Computed values

According to LAK on r2SCAN geometries, an O atom (bonded to 3 Ga at 1.85 to 1.91 Å) in amorphous InGaZnO4 of low density (4.75 g/cm³) (defect-free, quenched sample 5) (remark: such values missed their lab check; a learned potential made the glass) has a quadrupole coupling C_Q of ¹⁷O of 2.33 MHz.